1. cubic BAs, phosphorus dopant on a boron site (PB): DD-RSH-CAM ε(+/2+) − E_v 0.90 eV, E_c − ε(+/2+) 0.89 eV, ε(0/+) − E_v 1.29 eV, E_c − ε(0/+) 0.50 eV
2. gas-phase reaction SiMe(NMe2)3 → SiHMe(NMe2)2 + MeN=CH2: transition-state theory on r2SCAN-D4//PBE0-D3(BJ) (remark: not checked against measurements) decadic logarithm of k∞ in s⁻¹ at a temperature of 200 °C -22.1, decadic logarithm of k∞ in s⁻¹ at a temperature of 300 °C -15.9, decadic logarithm of k∞ in s⁻¹ at a temperature of 400 °C -11.6
3. gaseous AgCl(C2H4), name: chloro(ethylene)silver: ωB97X-D3(BJ) distance between the silver and chlorine atoms 2.283 Å, Ag–C distance (center to ligand) 2.277 Å, C2H4-Ag-Cl angle 180 degrees
4. amorphous indium gallium zinc oxide with an atomic ratio of In:Ga:Zn = 5:1:3, O atom (neighbours Ga at 1.89 Å (which has 4 O), Zn at 2.10 Å (4 O), In at 2.24 Å (6 O), In at 2.27 Å (6 O)), defect-free, quenched sample 3, 1 eV broadening, energy scale calibrated to ZnO's measured peak: LAK with a full core hole on r2SCAN geometries (remark: not checked against measurements; a learned potential made the glass) oxygen K-edge photoabsorption cross section at peak 1 of 2 1.09 Mb, oxygen K-edge photoabsorption cross section at peak 2 of 2 0.83 Mb
5. gas-phase reaction YCp3(C2H4) → YCp3 + C2H4: r2SCAN-D4//PBE0-D3(BJ) (remark: not checked against measurements) bond dissociation enthalpy, ΔH_298 19.4 kJ mol⁻¹
6. HfPtSi in Pnma, r2SCAN structure, axes b < a < c: PBEsol + Boltzmann transport with a constant mean free path (remark: not checked against measurements) transverse orbital magnetoresistance ratio averaged over three axes for field times mean free path of 100 T nm 5.3 %, transverse orbital magnetoresistance ratio averaged over three axes for field times mean free path of 1000 T nm 160 %, orbital contribution to the longitudinal magnetoresistance at Bλ = 100 T nm, averaged over x, y and z 1.4 %, orbital contribution to the longitudinal magnetoresistance at Bλ = 1000 T nm, averaged over x, y and z 18 %
7. Gd-doped wurtzite AlN with Gd on 16.7% of cation sites, (0001) film at +2% biaxial strain, one quasi-random Al40Gd8N48 cell, single domain: DFT (LDA) (remark: not checked against measurements) piezoelectric coefficient e33 2.20 C m⁻², piezoelectric coefficient e31 -0.67 C m⁻², piezoelectric coefficient e15 -0.29 C m⁻², substrate-clamped piezoelectric coefficient (e31,f) -1.66 C m⁻²
8. F-covered Mo(110) (8.0 F atoms per nm² on the terrace), etch step *MoO2F + *F → MoO2F2(g) (the Mo is an adatom, and takes F from the terrace), 1.12 nm² cell: r2SCAN+rVV10 (remark: the saddle covers only part of the step; the saddle may be that of another motion) interatomic Mo-F distance in the activated complex (bond made by the reaction) 3.81 Å, Mo–F separation at the saddle point (shortest of 3 bonds broken in the reaction) 1.94 Å, length of the longest of 3 scissile Mo-F bonds in the transition-state geometry 4.00 Å, lower limit of the imaginary vibrational frequency at the transition state 114 1/cm
9. TiSi2 in Fddd, C54 structure, axes b < a < c, in shear on (011) along [01-1], other stresses relaxed: DFT-PBEsol (remark: not checked against measurements; in r2SCAN an instability sets in before the peak) γ_eng at τ_peak 24.5 %
10. Cu in Fm-3m, kink in the A step (close-packed, with a square microfacet) on the (111) surface, unreconstructed, from the vicinal (9 7 13) surface with kinks 6.3 Å apart and terraces 8.5 Å wide: DFT-PBEsol decrease in kink formation energy upon structural relaxation 22 meV, total coordination deficit per kink relative to the straight step (r_cut = 3.03 Å) 1
11. CH3C(CH)CH adsorbed on Al3Sc(111) exposing both Al and Sc atoms: rev-vdW-DF2 (remark: this method missed its lab check) formation energy ΔE_f with respect to gaseous CH4 and H2 3.08 eV
12. regular gallium-oxygen bond near the interface of amorphous Al2O3 on amorphous InGa3Zn2O8, 0.9 Å into the amorphous InGa3Zn2O8 from interface 2, total charge 0, reaction: Ga-O + H2O → Ga-OH + H-O: DFT-HSE06 (remark: one path at one site in one model; not checked against measurements) energy of the transition state with respect to the neutral site plus free H2O 1.14 eV, E_FS − E(site⁰) − E(H2O, gas) 0.31 eV
13. surface Si vacancy on Si-terminated RhSi(011) (MnP structure), ideal cut, lowest-energy termination: DFT-r2SCAN (remark: not checked against measurements) Vineyard attempt frequency along [100] 79 THz, TS imaginary frequency, magnitude, [100] direction 3.3 THz
14. the gas-phase reaction Ru(cyclo[CHCHCHCHN])(EtCp) + Si(OH)4 → Ru(cyclo[CHCHCHCHN])(OSi(OH)3) + EtCpH, second reactant: a molecular model of a silanol, in a model with no Si-H; surface modeled: silica; EtCpH: 1-ethylcyclopentadiene: ωB97M-V//ωB97X-D3(BJ) (remark: not checked against measurements; the new group bends back onto the metal, which a surface may not allow) ΔH_r(T = 298 K) 232.0 kJ mol⁻¹, Gibbs free energy of reaction at 100 °C and 1 bar 225.0 kJ mol⁻¹, Gibbs free energy of reaction at 200 °C and 1 bar 223.7 kJ mol⁻¹, Gibbs free energy of reaction at 300 °C and 1 bar 222.5 kJ mol⁻¹, Gibbs free energy of reaction at 400 °C and 1 bar 221.5 kJ mol⁻¹
15. SiGe (F-43m) at a substitutional Al doping level of 8.7×10²⁰ cm⁻³ (Ge-site dopant fraction x = 3.7%), ordered alloy, periodic array of neutral dopants, at the undoped r2SCAN lattice, no spin-orbit coupling: TASK on r2SCAN geometries (remark: not checked against measurements) calculated band gap of the pristine host 1.105 eV
16. InGaZnO4 in P2/m, sulfur dopant on an oxygen site (SO), with its cations ordered, on the O site with 1 Ga + 3 In neighbours at a mean 2.15 Å, net spin 1 μB at charge +1 and 0 μB at charge 0, in a metastable form at charge +1: DD-r2SCAN + one-dimensional multiphonon theory with HSE06 coupling (remark: one charge is never the lowest (negative U); the carrier changes its orbital on the way; from an extrapolated curve; near or past the s-wave limit, so it only shows fast capture; such values missed their lab check badly, and real capture can be far faster) hole capture cross-section σ_p at 300 K via direct multiphonon emission, defect charge q = 0 before capture 1.6e-14 cm²